Calculated properties

According to r²SCAN, ruthenium monoaluminide (RuAl) (Pm-3m) (stretched along [111] with all other stress components relaxed to a constant 2 GPa hydrostatic tension, stress and strain in excess of their hydrostatic values) (remark: run without spin, though a magnetic state lies lower at the highest stress; past the first instability in r2SCAN) has an effective elastic modulus of the slowest sound wave at tensile strain ε = 15% of 23.3 GPa.
At the r²SCAN level, zirconium boride (ZrB2) (P6/mmm) (AlB2-type, (10-11)[-12-10] shear, other stress components relaxed) shows a minimum eigenvalue of the acoustic tensor at 24.5% shear strain of 42.1 GPa.
According to r²SCAN, C (Fd-3m) (under a constant hydrostatic pressure of 4 GPa, in shear on (111) along [11-2], other stresses relaxed, stress and strain counted from the hydrostatic state) has a minimum eigenvalue of the acoustic tensor at 28% shear strain of 105.2 GPa.
At the r²SCAN level, indium monophosphide (InP) (F-43m) (uniaxial tension along [100] superimposed on a constant hydrostatic pressure of 8 GPa, other stress components relaxed, stress and strain relative to the hydrostatic state) (remark: past the first instability in r2SCAN) shows an effective elastic modulus of the slowest sound wave at tensile strain ε = 20% of -0.9 GPa and an effective elastic modulus of the slowest sound wave at tensile strain ε = 30% of -6.1 GPa.
At the r²SCAN level, nickel monosilicide (NiSi) (Pnma) (MnP-type cell with c > a > b, [010] shear loading on (100), otherwise stress-free) shows a minimum eigenvalue of the acoustic tensor at 10.5% shear strain of 19.9 GPa.
At the r²SCAN level, elemental ruthenium (Ru) (P63/mmc) (under hydrostatic tension) shows a stiffness of the softest long-wavelength acoustic mode at 6% mean linear strain of 109.0 GPa and a stiffness of the softest long-wavelength acoustic mode at 8% mean linear strain of 85.8 GPa.
At the r²SCAN level, ZrO2 (P42/nmc) (tetragonal structure, in shear on (010) along [001], other stresses relaxed) shows a minimum eigenvalue of the acoustic tensor at 5.2% shear strain of -1.5 GPa.
At the r²SCAN level, gallium sesquioxide (Ga2O3) (C2/m) (isostructural with β-Ga2O3, b < c < a setting, β = 104°, [010] compressive loading, remaining stresses relaxed to zero) (remark: past the first instability in r2SCAN) shows an effective elastic modulus of the slowest sound wave at a compressive strain of 12% of -6.7 GPa, an effective elastic modulus of the slowest sound wave at a compressive strain of 20% of -81.1 GPa and an effective elastic modulus of the slowest sound wave at a compressive strain of 30% of -239.4 GPa.
At the r²SCAN level, titanium(III) nitride (TiN) (Fm-3m) ([100] compression with full transverse and shear relaxation) shows an effective elastic modulus of the slowest sound wave at a compressive strain of 12% of 82.9 GPa.
At the r²SCAN level, Ge (Fd-3m) (in hydrostatic tension) shows a stiffness of the softest long-wavelength acoustic mode at 12% mean linear strain of 24.5 GPa.
According to r²SCAN, elemental tantalum (Ta) (Im-3m) ((112)[-1-11] shear test under a steady hydrostatic tensile preload of 2 GPa, otherwise free to deform, stress and strain zeroed after preloading) (remark: past the first instability in r2SCAN) has a minimum eigenvalue of the acoustic tensor at 17.5% shear strain of 6.8 GPa.
At the r²SCAN level, molybdenum (Mo) (Im-3m) ([110] compression with full transverse and shear relaxation) shows an effective elastic modulus of the slowest sound wave at a compressive strain of 11% of 35.4 GPa.
At the r²SCAN level, silicon(IV) oxide (SiO2) (P3121) (low-quartz structure, stretched by the same strain along both in-plane axes of (0001), thickness free to change) (remark: past the first instability in r2SCAN) shows a stiffness of the softest long-wavelength acoustic mode at 34% biaxial strain of 31.0 GPa, a stiffness of the softest long-wavelength acoustic mode at 36% biaxial strain of 23.6 GPa and a stiffness of the softest long-wavelength acoustic mode at 38% biaxial strain of 15.6 GPa.
At the r²SCAN level, Au (Fm-3m) (in tension along [100], other stresses relaxed) (remark: past the first instability in r2SCAN) shows an effective elastic modulus of the slowest sound wave at tensile strain ε = 10% of -4.2 GPa, an effective elastic modulus of the slowest sound wave at tensile strain ε = 17.5% of -16.2 GPa and an effective elastic modulus of the slowest sound wave at tensile strain ε = 27.5% of -25.9 GPa.
According to r²SCAN, CoSi2 (Fm-3m) (fluorite-type structure, in uniaxial strain normal to (110), lateral lattice held) (remark: past the first instability in r2SCAN) has an effective elastic modulus of the slowest sound wave at tensile strain ε = 15% of -17.4 GPa and an effective elastic modulus of the slowest sound wave at tensile strain ε = 18% of -242.1 GPa.
At the r²SCAN level, aluminum(III) oxide (Al2O3) (R-3c) (corundum phase, under uniaxial tensile stress in the [2-1-10] direction) (remark: past the first instability in r2SCAN) shows an effective elastic modulus of the slowest sound wave at tensile strain ε = 15% of -68.5 GPa.
According to r²SCAN, MoSi2 (I4/mmm) (C11b structure, in shear on (010) along [100], other stresses relaxed) (remark: past the first instability in r2SCAN) has a minimum eigenvalue of the acoustic tensor at 17.5% shear strain of 86.8 GPa, a minimum eigenvalue of the acoustic tensor at 21% shear strain of -2166.2 GPa and a minimum eigenvalue of the acoustic tensor at 24.5% shear strain of 15.0 GPa.
At the r²SCAN level, tantalum(III) nitride (TaN) (P-6m2) (structure type WC, [0001] tensile test at a constant 8 GPa confining pressure, otherwise relaxed, stress and strain zeroed after hydrostatic loading) shows an effective elastic modulus of the slowest sound wave at tensile strain ε = 10% of 141.8 GPa and an effective elastic modulus of the slowest sound wave at tensile strain ε = 15% of 80.7 GPa.
At the r²SCAN level, tungsten silicide (WSi2) (I4/mmm) (C11b crystal stretched along [001] under a constant background P = −2 GPa, stress and strain given as increments from the hydrostatic state, all other stress increments relaxed to zero) (remark: past the first instability in r2SCAN) shows an effective elastic modulus of the slowest sound wave at tensile strain ε = 10% of 93.5 GPa and an effective elastic modulus of the slowest sound wave at tensile strain ε = 12.5% of 56.4 GPa.
According to r²SCAN, gallium mononitride (GaN) (P63mc) (wurtzite, uniaxial compression along [10-10], all other stress components relaxed) has an effective elastic modulus of the slowest sound wave at a compressive strain of 16% of 8.3 GPa.
At the r²SCAN level, calcium difluoride (CaF2) (Fm-3m) (fluorite structure, uniaxial tension along [111], all other stress components relaxed) shows an effective elastic modulus of the slowest sound wave at tensile strain ε = 7.5% of 23.1 GPa and an effective elastic modulus of the slowest sound wave at tensile strain ε = 10% of 16.9 GPa.
At the r²SCAN level, wolfram (W) (Im-3m) (biaxial tension, ε_xx = ε_yy, σ_zz = 0, z ⊥ (110)) (remark: past the first instability in r2SCAN) shows a stiffness of the softest long-wavelength acoustic mode at 10% biaxial strain of -10.6 GPa.
According to r²SCAN, elemental rhodium (Rh) (Fm-3m) (uniaxial strain ε_zz, z ⊥ (111), ε_xx = ε_yy = ε_xy = 0) (remark: run without spin, though a magnetic state lies lower at the highest stress) has an effective elastic modulus of the slowest sound wave at tensile strain ε = 9% of 62.7 GPa.
At the r²SCAN level, iridium (Ir) (Fm-3m) ((111)[11-2] shear at a constant hydrostatic pressure of 4 GPa, other stress components relaxed, stress and strain relative to the hydrostatic state) (remark: past the first instability in r2SCAN) shows a minimum eigenvalue of the acoustic tensor at 12.2% shear strain of 61.3 GPa.